Simulation summary

Sc<sub>4</sub>ZrN<sub>5</sub> (space group I4/m, no. 87); r2SCAN meta-GGA; density of states N(E) averaged over approximately E<sub>F</sub> ± 0.2 eV 0.142 states/eV per atom; Hill-averaged shear modulus G<sub>H</sub> 174.8 GPa; aggregate Young's modulus Y (VRH) 416.3 GPa; elastic constant C<sub>11</sub> 451.0 GPa; elastic constant C<sub>12</sub> 108.3 GPa; elastic constant C<sub>13</sub> 110.5 GPa
La<sub>3</sub>Cu<sub>3</sub>Sb<sub>4</sub> (space group I-43d, no. 220); DFT (PBEsol); photon energy at which the absorption coefficient reaches 10 μm⁻¹ 1.107 eV; R(589 nm) 54.66 %; n at 589 nm 4.503; extinction coefficient k at 589 nm 3.072; n at 193 nm 1.254; extinction coefficient k at 193 nm 2.212
Y<sub>3</sub>Os<sub>2</sub>Au (space group P4/mmm, no. 123); DFT (PBEsol); density of states N(E) averaged over approximately E<sub>F</sub> ± 0.2 eV 0.449 states/eV per atom; Hill-averaged shear modulus G<sub>H</sub> 49.51 GPa; aggregate Young's modulus Y (VRH) 130.7 GPa; elastic constant C<sub>11</sub> 204.9 GPa; elastic constant C<sub>12</sub> 65.60 GPa; elastic constant C<sub>13</sub> 97.07 GPa
C<sub>4</sub>H<sub>21</sub>NO<sub>6</sub> (space group P2<sub>1</sub>/m, no. 11), P = 1 GPa; r²SCAN+D3(BJ); min. optical phonon freq. at Γ (imag. as negative) 44.66 cm⁻¹
Li<sub>4</sub>IrO<sub>4</sub> (space group I4/m, no. 87); HSE06 hybrid DFT (remark: not the ground state; doubtful); electron effective mass m* 3.65 m_e
BaSBr (space group Immm); PET-OMAD-S (machine-learned potential); ΔH<sub>f</sub> -1.90 eV atom⁻¹
CuH<sub>4</sub>WNTe<sub>4</sub> (space group I-4, no. 82); rev-vdW-DF2; min. optical phonon freq. at Γ (imag. as negative) 44.53 cm⁻¹
RbNiO<sub>6</sub>I (space group P312, no. 149), P = 4.5 GPa; revTPSS; electron effective mass m* 2.76 m_e
Hg<sub>3</sub>ZnS<sub>2</sub>Se<sub>2</sub> (space group Cmm2, no. 35), under uniaxial strain of -2% in the [100] direction; HSE06 hybrid DFT; calculated lowest direct band-gap energy E<sub>dir</sub> 0.607 eV
ordered Cd<sub>0.75</sub>Hg<sub>0.25</sub>Te (space group Pmm2, no. 25); AM05; calculated lowest direct band-gap energy E<sub>dir</sub> 0.228 eV; vs lab value: Cd0.75Hg0.25Te (alloy, F-43m): optical gap 1.03 eV (film, electrodeposited, annealed at 300 C, optical absorption)
SrNiCl6 (space group R-3); DFT (PBEsol); min. optical phonon freq. at Γ (imag. as negative) 67.94 cm⁻¹
Cr<sub>7</sub>Ga<sub>3</sub> (space group C2/m, no. 12), under uniaxial strain of +1.5% in the [010] direction; DFT (PBEsol) (remark: doubtful); volume 12.6 Å3/atom